YZr4N4 (I4/m)
functional: r2SCAN+D3(BJ)-ATM
enthalpy of formation: -1.80 eV per atom

Ni₂Co₃Ru₅ (Amm2)
functional: PBEsol
enthalpy of formation: 0.14 eV per atom

Ag₃GaAl₂ (Pmmn)
functional: HSE06
remark: doubtful: it includes the strain energy of another functional's geometry
enthalpy of formation: -0.05 eV per atom

Co₂Pt₂Cu (Imm2)
functional: SOGGA
remark: doubtful: it includes the strain energy of another functional's geometry
enthalpy of formation: 0.02 eV per atom

InGa₂AsSb₂ (Imm2)
functional: WC
remark: doubtful: it includes the strain energy of another functional's geometry
enthalpy of formation: -0.16 eV per atom

ZrAuGa (Pnma)
functional: SevenNet-0 (machine-learned potential)
remark: doubtful: it relaxed to a cell whose proportions differ from the given one's by over 8%
enthalpy of formation: -0.61 eV per atom

Nb₃VO₁₀ (Pm)
functional: rVV10
enthalpy of formation: -2.73 eV per atom

Bi₅SbTe₄S₅ (Cm)
functional: LDA
remark: doubtful: it includes the strain energy of another functional's geometry
enthalpy of formation: -0.28 eV per atom

LaPt₂Ge (Pnma)
functional: r2SCAN
enthalpy of formation: -1.06 eV per atom

Sc₃IrRh₂Sn₃ (P6̄2m)
functional: PET-OMAD-S (machine-learned potential)
enthalpy of formation: -0.87 eV per atom

YRh₂PdGa₄ (R3̄m)
functional: PBEsol
enthalpy of formation: -0.69 eV per atom

SrGe2O5 (P-1)
functional: PBEsol
enthalpy of formation: -2.18 eV per atom

W3Se5S (Cm)
functional: MACE-MPA-0+D3(BJ) (machine-learned potential)
enthalpy of formation: -0.65 eV per atom

Cd₂SnPbPAs₃ (P1)
functional: SevenNet-0 (machine-learned potential)
enthalpy of formation: -0.05 eV per atom

Os₄SiGe₃ (R3)
functional: HSE06
enthalpy of formation: -0.15 eV per atom

Fe₂Co₂Al (R3̄m)
functional: r2SCAN
enthalpy of formation: -0.30 eV per atom

ZrTi₆Si₄ (R3̄m)
functional: PET-OMAD-S (machine-learned potential)
enthalpy of formation: -0.74 eV per atom

FrKI₂ (R3̄m)
functional: TM
remark: doubtful: it includes the strain energy of another functional's geometry
enthalpy of formation: -1.67 eV per atom

Rb₂ZrBr₅Cl (I4mm)
functional: MS1
enthalpy of formation: -1.85 eV per atom

Sn₂Si₅C₆Ge (R3m)
functional: LDA
enthalpy of formation: 0.34 eV per atom

AlBiS₂ (P2/c)
functional: WC
remark: doubtful: it includes the strain energy of another functional's geometry
enthalpy of formation: -0.89 eV per atom

InGa₃Al₂N₆ (P31m)
functional: LDA
remark: doubtful: it includes the strain energy of another functional's geometry
enthalpy of formation: -1.01 eV per atom

Ca₄AgPd₃Zn₂ (C2)
functional: PET-OMat-S (machine-learned potential)
enthalpy of formation: -0.59 eV per atom

ZnO2 (Pa-3)
functional: PBEsol
enthalpy of formation: -0.83 eV per atom
lab value: formation enthalpy -300 kJ/mol

Ga₄Se₃S (C2/m), 2D slab, 1 layer thick
functional: r2SCAN+D3(BJ)
enthalpy of formation: -0.67 eV per atom

TiNi₃Al₆ (Amm2)
functional: r2SCAN
enthalpy of formation: -0.43 eV per atom

Pd₅AgSn₃ (P6₃/mcm)
functional: r2SCAN+rVV10
enthalpy of formation: -0.48 eV per atom

RuCuAl2 (Fm-3m)
functional: r2SCAN
enthalpy of formation: -0.48 eV per atom

Rh₄Cu₂Ag₃ (Immm)
functional: PET-OMAD-S (machine-learned potential)
enthalpy of formation: 0.24 eV per atom

SnSiCo6Ge4 (P6/mmm)
functional: PET-OMat-S (machine-learned potential)
enthalpy of formation: -0.21 eV per atom

YbAgGe (P-62m)
functional: HSE06
enthalpy of formation: -0.41 eV per atom

In₂AlGa₂As₄Sb (Cm)
functional: PET-OMat-S+D3(BJ) (machine-learned potential)
enthalpy of formation: -0.21 eV per atom